Calculated properties

[PBE] wurtzite AlAs (space group P63mc), (10-10) surface, 7.0 Å film: ⟨dNN⟩ = 2.429 Å, geometric slab thickness excluding atomic radii = 5.193 Å, smallest interatomic separation = 2.386 Å
[r2SCAN] MgO3Zn2 (space group Imm2), (010) facet, slab thickness = 4.8 Å: ⟨dNN⟩ = 1.883 Å, geometric slab thickness excluding atomic radii = 3.144 Å, smallest interatomic separation = 1.855 Å
[PBEsol] CdPt3 (space group Pm-3m), (111) surface, 6.9 Å film: ⟨dNN⟩ = 2.766 Å, geometric slab thickness excluding atomic radii = 5.073 Å, smallest interatomic separation = 2.752 Å
[PBE] NiAsSe (space group P213), (001) surface, 5.9 Å film: ⟨dNN⟩ = 2.366 Å, geometric slab thickness excluding atomic radii = 4.431 Å, smallest interatomic separation = 2.319 Å
[r2SCAN] β-N4Sn3, (0001) facet, slab thickness = 5.2 Å: ⟨dNN⟩ = 2.005 Å, geometric slab thickness excluding atomic radii = 4.611 Å, smallest interatomic separation = 1.941 Å
[PBEsol] CSi3 (space group R3m), (11-20) facet, slab thickness = 6.6 Å: ⟨dNN⟩ = 1.983 Å, geometric slab thickness excluding atomic radii = 6.456 Å, smallest interatomic separation = 1.828 Å
[PBEsol] NZr (space group P63/mmc), (10-10) facet, slab thickness = 8.2 Å: ⟨dNN⟩ = 2.230 Å, geometric slab thickness excluding atomic radii = 6.700 Å, smallest interatomic separation = 2.170 Å
[PBE] TiTaCAl (space group R3m), (11-20) surface, 9.2 Å film: ⟨dNN⟩ = 2.272 Å, geometric slab thickness excluding atomic radii = 7.657 Å, smallest interatomic separation = 2.033 Å
[LDA] rutile GeO2 (space group P42/mnm), (100) surface, 4.4 Å film: ⟨dNN⟩ = 1.818 Å, geometric slab thickness excluding atomic radii = 4.070 Å, smallest interatomic separation = 1.815 Å
[PBE] Ga2AlP3 (space group P3m1), (11-20) surface, 3.9 Å film: ⟨dNN⟩ = 2.303 Å, geometric slab thickness excluding atomic radii = 2.344 Å, smallest interatomic separation = 2.301 Å
[PBE+D3(BJ)] MoSTe (space group Cm), 2D slab, 1L: ⟨dNN⟩ = 2.503 Å, thickness d from the bottommost to the topmost atom = 3.831 Å, lattice parameter a = 3.328 Å, b = 17.13 Å
[PBEsol] hcp Co (space group P63/mmc), (0001) facet, slab thickness = 13.9 Å: ⟨dNN⟩ = 2.406 Å, geometric slab thickness excluding atomic radii = 11.81 Å, smallest interatomic separation = 2.390 Å
[PBEsol] AsNb2P (space group Pc), (010) facet, slab thickness = 14.3 Å: ⟨dNN⟩ = 2.510 Å, geometric slab thickness excluding atomic radii = 13.48 Å, smallest interatomic separation = 2.384 Å
[PBE] Zr, film with its surfaces parallel to the (0001) planes, ~8 Å thick, outermost Zr replaced by Nb: ⟨dNN⟩ = 2.807 Å, thickness d from the bottommost to the topmost atom = 5.408 Å, first-neighbor distance from a substitutional site to the film's host atoms = 2.704 Å
[r2SCAN] RuNiSi (space group P-62m), (10-10) surface, 17.3 Å film: ⟨dNN⟩ = 2.398 Å, geometric slab thickness excluding atomic radii = 15.65 Å, smallest interatomic separation = 2.339 Å
[r2SCAN] pyrite-type RhTe2, (001) facet, slab thickness = 6.4 Å: ⟨dNN⟩ = 2.631 Å, geometric slab thickness excluding atomic radii = 4.878 Å, smallest interatomic separation = 2.630 Å